Calculations on cubic AlGe2TaO6 (space group Fm-3m, no. 225) (at 5 GPa) with PET-OMat-S (machine-learned potential) yield a volume of 11 Å³ per atom.